Calculations on a freestanding sheet of Cl4MoOTl with PBEsol yield an ionization potential (IP) of 5.91 eV.
Calculations on Na2LaSbTe3S in Pm with HSE06 yield a calculated energy gap of 1.62 eV.
Calculations on Cs2HfBr2Cl3I in Fmm2 with PET-OMat-S+D3(BJ) (machine-learned potential) yield a cell volume per atom of 35.6 Å³ per atom.
With r²SCAN, we obtain for As substituting for Cu in Cu3N in Pm-3m (8.33% As) a calculated occupied-unoccupied gap of 0.000 eV.
Calculations on the (001) surface plane of GaPt2Si in P21/m, no. 11 (thickness t = 6.2 Å) with WC yield an electronic DOS in a window of about ±0.2 eV centered on the Fermi energy of 0.377 states/eV per atom.
Calculations on the neutral point defect Zn_Mg in CdMgO3Zn in P63mc, no. 186 (48-atom supercell) with RS-DDH yield a calculated largest E_g near the Fermi energy of 2.638 eV and a calculated occupied-unoccupied gap of 2.638 eV.
With r2SCAN+D3(BJ), we obtain for the point defect Sb_S (site 7 of 7) in Nb2S7SeW2 in P3m1, no. 156 (dopant: Sb, 4.76%) a length of lattice vector a of 3.249 angstrom, a unit-cell edge length c of 25.26 angstrom, an average distance from the impurity site to the 3 nearest atoms of 2.923 angstrom and a ΔV_atom/V_atom of 1.532 %.
Calculations on Cd substituting for In in HfZrInAl in P4mm (1 in 8) with HSE06 yield an electronic DOS in a window of about ±0.4 eV centered on the Fermi energy of 0.533 states/eV per atom.